First-principles data

optPBE-vdW predicts that a Si-for-As substitution in NiAs-type aluminum arsenide (1 out of 36) (remark: doubtful: it includes the strain energy of another functional's geometry) has a substitutional energy of 1.23 eV.

DFT-PBEsol gives a Te-for-Zn substitution in copper zinc silicon sulfide (space group Pmn2_1, No. 31) (1 out of 4) a substitutional energy of 3.26 eV.

DFT-HSE06 gives Si substituting for Au in δ-AuSn (space group P63/mmc) (1 in 16) a substitutional energy of 1.22 eV.

DFT-HSE06 gives a Sb-for-Te substitution (site 2 of 3) in ordered Cd0.5Zn0.5Se0.25Te0.75 (space group P3m1, No. 156) (1 out of 12) (remark: doubtful: it includes the strain energy of another functional's geometry) a substitutional energy of 1.78 eV.

TM predicts that a Pb-for-Ti substitution in anti-CdI2-type dititanium oxide (space group P-3m1, No. 164) (1 out of 18) (remark: doubtful: it includes the strain energy of another functional's geometry) has a substitutional energy of 3.32 eV.

SevenNet-l3i5 (machine-learned potential) gives a Ca-for-Ba substitution in B8 barium oxide (1 out of 18) a substitutional energy of -0.12 eV.

DFT-r2SCAN predicts that Fe substituting for Mn in HMnOCl (space group Cmc21) (1 in 8) has a substitutional energy of 1.62 eV.

DFT-r2SCAN gives Pb substituting for Ag in Pt9AgCu2 (space group P4/mmm) (1 in 4) a substitutional energy of -0.04 eV.

DFT-PBEsol predicts that an Ag-for-Au substitution (next to 6 Al) in Al5Au5Sr2 (space group Pmmm, No. 47) (1 out of 10) has a substitutional energy of 0.67 eV.

DFT-r2SCAN predicts that Hf substituting for V (site 1 of 2) in Ta3NbV2C6 (space group P4mm) (1 in 8) has a substitutional energy of -1.28 eV.

DFT-PBEsol predicts that a Co-for-Pd substitution in GaPdRh (space group I4mm, No. 107) (1 out of 9) has a substitutional energy of 0.98 eV.

SevenNet-l3i5 (machine-learned potential) gives a S-for-O substitution (site 1 of 2) in Zn2CaTeO6 (space group R3, No. 146) (1 out of 24) a substitutional energy of 2.46 eV.

r2SCAN+SOC predicts that Hg substituting for Al in Ga5AlAs2Sb4 (space group Pm) (1 in 4) (remark: doubtful: it includes the strain energy of another functional's geometry) has a substitutional energy of 1.14 eV.

r2SCAN+SOC gives a Ga-for-As substitution in IrHf4As (space group P4/mcc, No. 124) (1 out of 4) (remark: doubtful: it includes the strain energy of another functional's geometry) a substitutional energy of 0.90 eV.

PET-OMat-S (machine-learned potential) gives Mg substituting for Nb (site 2 of 2) in monoclinic NbTe2 (space group C2/m) (1 in 9) a substitutional energy of 0.74 eV.

SevenNet-0+D3(BJ) (machine-learned potential) gives a Sb-for-Zn substitution in ZnBa2O2Cl2 (space group C2/m, No. 12) (1 out of 6) a substitutional energy of 0.94 eV.

DFT-HSE06 predicts that an As-for-Se substitution in CdAg2SiS2Se2 (space group C2, No. 5) (1 out of 8) (remark: doubtful: it includes the strain energy of another functional's geometry) has a substitutional energy of 1.83 eV.

r2SCAN+rVV10 predicts that an Al-for-Pt substitution in In7Pt3 (space group Im-3m, No. 229) (1 out of 12) (remark: doubtful) has a substitutional energy of 2.05 eV.

SG4 gives a Se-for-P substitution in In2Ni8P (space group P4/mmm, No. 123) (1 out of 4) (remark: doubtful: it includes the strain energy of another functional's geometry) a substitutional energy of 1.59 eV.

DFT-PBEsol predicts that a Bi-for-Pb substitution in PbCaSr2Se4 (space group P2/m, No. 10) (1 out of 4) has a substitutional energy of 1.62 eV.

DFT-r2SCAN predicts that substitutional Au (site 1 of 2) in ST12 germanium (1 out of 48) has a substitutional energy of 1.23 eV.

r2SCAN+SOC predicts that a Ba-for-La substitution in Ga3NiLa (space group I4mm, No. 107) (1 out of 5) (remark: doubtful: it includes the strain energy of another functional's geometry) has a substitutional energy of 1.55 eV.

DFT-PBEsol gives a Ti-for-Zr substitution in V2TaZrGe2 (space group P4mm, No. 99) (1 out of 4) a substitutional energy of 0.32 eV.

MACE-MPA-0 (machine-learned potential) predicts that a Sc-for-Zr substitution in Al3Zn3Zr2 (space group Pmmm, No. 47) (1 out of 8) has a substitutional energy of 0.27 eV.

vdW-DF2 gives a Pb-for-Al substitution (site 3 of 3) in Al5Ni4Ru (space group P4/mmm, No. 123) (1 out of 20) a substitutional energy of 3.35 eV.

DFT-HSE06 gives an Al-for-W substitution in orthorhombic tungsten diphosphide (1 out of 12) a substitutional energy of 2.19 eV.

SOGGA gives an O-for-C substitution in Rh2La3C2N3 (space group I4/mmm, No. 139) (1 out of 10) (remark: doubtful: it includes the strain energy of another functional's geometry) a substitutional energy of -0.07 eV.

DFT (LDA) predicts that a Re-for-Zn substitution in LiNbO3-type zinc metastannate (space group R3c, No. 161) (1 out of 8) (remark: doubtful: it includes the strain energy of another functional's geometry) has a substitutional energy of 4.11 eV.

DFT-r2SCAN predicts that a Zn-for-Pt substitution (site 3 of 3) in Pd3Pt3Y2 (space group Pmmm, No. 47) (1 out of 12) has a substitutional energy of 0.03 eV.

DFT-HSE06 gives a Si-for-P substitution (next to 4 In) in ordered In0.5Ga0.5P (space group P-4m2, No. 115) (1 out of 12) (remark: doubtful: it includes the strain energy of another functional's geometry) a substitutional energy of 1.99 eV.

DFT (LDA) gives a Ta-for-Ti substitution in PdTiGe (space group P31m, No. 157) (1 out of 9) (remark: doubtful: it includes the strain energy of another functional's geometry) a substitutional energy of 0.87 eV.

MS1 gives a Sr-for-Ba substitution in La2MgBaO5 (space group Immm, No. 71) (1 out of 5) (remark: doubtful: it includes the strain energy of another functional's geometry) a substitutional energy of 0.30 eV.